Calculated properties

gas-phase dissociative ionization e⁻ + SnCl2(NHMe2) → SnCl(NHMe2) + Cl⁺ + 2 e⁻; ωB97M-V//ωB97X-D3(BJ) (remark: not checked against measurements); thermochemical threshold energy at 0 K: 17.18 eV
gas-phase dissociative electron attachment e⁻ + MoMe3 → MoMe2 + CH3⁻; B2GP-PLYP-D3(BJ)//ωB97X-D3(BJ) (remark: not checked against measurements); thermochemical threshold energy at 0 K: 2.53 eV